Calculated properties

Compound & Symmetry & System & Theory & Remark & Result & measured \\
\hline
Cs$_{2}$Mn$_{2}$C$_{12}$O$_{12}$·2H$_{2}$O & P2$_{1}$/c & - & r2SCAN meta-GGA & - & net magnetization 0.00 μ_B/atom & - \\
Gd$_{4}$Si$_{2}$O$_{7}$Se$_{3}$ & I4$_{1}$/amd & - & PBEsol, at the ground state's structure & - & predicted Ce³⁺ 5d level position below the host CBM 0.51 eV & - \\
AgAsO$_{3}$ & R$\bar{3}$ & - & HSE06 hybrid DFT & - & n-type Fermi surface complexity factor N$_{v}$*K* from HSE06 1; HSE06 electron effective mass along the lightest direction 0.29 m0; HSE06 conduction-band effective mass in the heavy-mass direction 0.31 m0; assured electron complexity factor (HSE06) 1; assured DOS mass m$_{d}$* for electrons from HSE06 0.30 m0; min[E$_{CB2}$(k) − E$_{CB1}$(k)] for k near the CBM (HSE06, up to 5 eV) 3.85 eV & - \\
Sn$_{16}$SbB$_{7}$F$_{56}$(001) & Cm & - & r²SCAN+rVV10 & - & γ$_{surf}$ 0.15 J m⁻² & - \\
Ga$_{4}$Ru$_{4}$Ca$_{3}$ & I$\bar{4}$3m & - & r2SCAN meta-GGA & - & elongation of the equilibrium crystal shape 1; Wulff shape flatness 1; mean specific surface energy of the Wulff polyhedron 1.43 J m⁻²; formation energy at a particle size of 5 nm -0.157 eV atom⁻¹; ECS sphericity 0.98; {100} Wulff area fraction 0.0 % & - \\
RhBiSe & P2$_{1}$3 & - & r²SCAN+rVV10 & - & crystal density 10.32 g/cm^3; decomposition energy (negative if stable) -110 meV atom⁻¹; cohesive energy per atom 4.19 eV atom⁻¹ & density = 10.47 g/cm³ (pyrite type, 298 K, ordered, X-ray density) \\
FeZr$_{5}$Sb$_{3}$ & P6$_{3}$/mcm & - & r2SCAN meta-GGA & - & largest atomic magnetic moment 2.42 μB; J$_{s}$ 0.00 T; magnitude of the spin polarisation of the Fermi-level density of states 0.00 %; energy by which FM order is favored over the best competing order -10 meV per magnetic atom & - \\
MgCa$_{17}$Ba$_{9}$O$_{27}$ & P3m1 & - & r²SCAN0 & - & crystal density 4.65 g/cm^3; decomposition energy (negative if stable) 112 meV atom⁻¹ & - \\
Nb$_{3}$B$_{4}$ & Immm & - & r2SCAN meta-GGA & - & shear modulus 215 GPa; Young's modulus (Y) 514 GPa & - \\
Hf3ZrN4 & P-6m2 & - & r2SCAN meta-GGA & - & mean specific surface energy of the Wulff polyhedron 2.20 J m⁻²; Wulff shape flatness 1; elongation of the equilibrium crystal shape 1.24; ECS sphericity 0.94; formation energy at a particle size of 5 nm -1.736 eV atom⁻¹ & - \\
Rh$_{4}$MgLa$_{2}$Ge$_{3}$ & P$\bar{4}$m2 & - & r2SCAN meta-GGA & - & shear modulus 35 GPa; Young's modulus (Y) 97 GPa & - \\
PdCa$_{3}$As$_{2}$ & Pnma & - & derived from HSE06, and from the study of doping limits (r²SCAN+rVV10, against HSE06's band edges) & - & energy span from the hole-doping limit to the electron-doping limit 1.87 eV & - \\
IrZr$_{3}$N & Cmcm & - & r2SCAN meta-GGA & - & shear modulus 83 GPa; Young's modulus (Y) 215 GPa & - \\
Al$_{2}$YGe$_{2}$(10$\bar{1}$2) & P$\bar{3}$m1 & - & r2SCAN meta-GGA & - & non-dissociative N$_{2}$ adsorption energy with the r2SCAN functional -0.40 eV & - \\
Ni$_{7}$VSi$_{16}$ & Fm$\bar{3}$m & - & r2SCAN meta-GGA & - & average volume per atom 13.3 Å3/atom & - \\
CuCrSbO6 & P42nm & - & r²SCAN+U & - & net magnetization 0.00 μ_B/atom & - \\
Be2GeSiN4 & Pc & (210) surface & r²SCAN+rVV10 & - & γ$_{surf}$ 2.54 J m⁻² & - \\
TiHf$_{2}$C$_{3}$ & P$\bar{3}$m1 & C self-interstitial & r2SCAN meta-GGA & - & net spin moment change of the simulation cell after inserting one carbon atom 0.00 μB & - \\
Cu3Ir3S8 & R-3m & - & r2SCAN meta-GGA & - & ΔE$_{f}$ -0.42 eV atom⁻¹ & - \\
ZrAs4O12 & Pbcn & - & HSE06 hybrid DFT & - & calculated direct gap E$_{g}$^dir 5.09 eV & - \\
CoNb4Te4 & Pbam & - & r²SCAN+rVV10 & - & ΔE$_{f}$ -0.48 eV atom⁻¹ & - \\
KAg2 & P63/mmc & (10-10) surface & BEEF-vdW, on RPBE's structures & relaxed again to a volume 13% larger than its try's & E$_{ads}$(O) from BEEF-vdW 0.33 eV; OOH adsorption energy (BEEF-vdW) 2.38 eV; ΔE_O* − ΔE_OOH* (BEEF-vdW) -2.05 eV & - \\
BiAs$_{2}$S$_{4}$ & P1 & - & HSE06 hybrid DFT & - & calculated bandgap energy 1.84 eV & - \\
Sn$_{2}$AuNi & P$\bar{3}$m1 & - & DFT-LDA & - & ΔE$_{f}$ -0.28 eV atom⁻¹ & - \\